| Compound | Space group | System | lab value | Method | Remark | Result |
|---|---|---|---|---|---|---|
| LiMnO(AsO4) | P-1, triclinic | - | - | r2SCAN+U+rVV10 | - | shear elastic modulus 72 GPa; Young's modulus 176 GPa |
| CaTi2O5 | Pmmn | Bi on Ti's site | - | the study of a defect (r2SCAN, against HSE06's band edges) | - | ΔEf of the defect at midgap under optimal growth conditions for its formation 2.22 eV; formation energy of the defect on its preferred site (Fermi level at midgap, most favourable chemical potentials) 2.22 eV |
| ScRu2Sb | Fm-3m | (111) surface | - | r2SCAN+rVV10 | - | surface energy γ 2.61 J m⁻² |
| ZnGa2SiAs4 | I-42m, tetragonal | - | - | r2SCAN+rVV10, quasi-harmonic to first order | - | mean linear thermal expansion coefficient at 300 K from r2SCAN 6.2 ppm/K; mean linear CTE (300–1000 K, r2SCAN) 6.8 ppm/K; thermodynamic Gruneisen parameter γth at T = 300 K from the r2SCAN meta-GGA 0.82; thermal pressure coefficient αK_T at 300 K calculated with r²SCAN 1.41 MPa/K |
| Nb5Si3 | I4/mcm, tetragonal | single copper impurity atom | - | DFT (r2SCAN) | - | solution enthalpy ΔH_sol of copper -0.50 eV; Cu solution enthalpy at saturation -0.47 eV; change in supercell volume due to one Cu atom 0.0 Å^3; change in heat of solution ΔH_sol on going from the elemental reference to saturation 0.03 eV |
| ZrZn15Sn16Sb16P16 | P1, triclinic | - | - | r2SCAN+rVV10 | the magnetic order is undecided | largest atom-resolved magnetic moment 0.58 μ_B; net magnetization 0.00 T; magnitude of the spin polarization at the Fermi level 0.00 %; lowest energy among non-FM spin configurations, referenced to FM -4 meV per magnetic atom |
| Nb3Te2 | I4/mmm, tetragonal | - | - | r2SCAN+D4 | - | magnetic moment per atom 0.00 μ_B/atom |
| Pb4SCl6 | Cm, monoclinic | - | Pb4SCl6 (Pb4SeBr6 type, Imm2): optical gap 2.5 eV (reflection spectra) | hybrid DFT (HSE06) | - | theoretical Eg (direct) 3.14 eV |
| SrGdBi | I4/mmm, tetragonal | - | - | DFT-PBEsol | - | shear elastic modulus 23 GPa; Young's modulus 56 GPa |
| α-Fe2O3 | R-3c | - | - | a search for hops corrected in HSE06 (with a learned potential, which alone relaxed some or all structures) | here with no correction for the supercell's size | copper interstitial migration energy along the most favorable pathway (HSE06) 1.544 eV |
| Sr3AlSb3 | Cmce, orthorhombic | - | - | DFT (LDA) | - | shear elastic modulus 21 GPa; Young's modulus 53 GPa |
| SrCd4Sn2(211) surface | P4_2/mnm, tetragonal | - | - | RPBE | relaxed again to a volume 9% larger than its try's | E_ads(C) from RPBE 3.86 eV |
| YAP (YAlO3) | - | - | - | a search for surface states (r2SCAN) | may differ on a face or cut of like energy | theoretical extent of unoccupied surface states into the band gap 1.68 eV; theoretical energy by which filled surface states extend into the bandgap 0.45 eV; theoretical combined extension of occupied and unoccupied surface states into the gap 2.14 eV |
| GdSb2O4I | P2_1/c, monoclinic | - | - | hybrid DFT (HSE06) | - | theoretical band gap Eg 2.97 eV |
| RbCrV2O7 | P2/c, monoclinic | - | - | r2SCAN+rVV10 | - | volume 12.2 Å3/atom |
| Mo9Ni7P6 | P-1, triclinic | - | - | DFT (r2SCAN) | - | volumetric mass density 8.78 g cm⁻³; E_compound − E_competing phases 19 meV atom⁻¹; cohesion energy 5.17 eV/atom; Fermi-level density of states 0.65 per eV per atom |